Calculated properties

KGd(CO3)F2 (031) surface (Fddd) / r2SCAN / specific surface energy 0.5 J m⁻²
inverse perovskite Ba3PbO (Pm-3m), (211) surface / r²SCAN+rVV10 / workfunction 2.2 eV
Ta18AlGe11 (110) surface (C2) / r2SCAN / specific surface energy 1.7 J m⁻²
Y4ZrN5 (C2/m) / r2SCAN / average surface energy of the equilibrium crystal shape 1.215 J m⁻² / surface area fraction of the dominant form on the equilibrium crystal shape 67 % / equilibrium morphology flatness 1 / elongation ratio of the Wulff shape 1.01 / Wulff crystal sphericity 0.81 / energy of formation of a 5 nm nanocrystal -1.815 eV per atom